At the RPBE//rev-vdW-DF2 level, NH3 adsorbed on Ru(0001) precovered with 0.6 cymene per nm² (1.59 nm² cell, cymene: p-cymene) (remark: the same calculation in rev-vdW-DF2 missed its lab check on clean surfaces; the clean surface's cell may differ in width) shows a change in adsorption energy from the clean surface (positive if weaker) of 0.16 eV.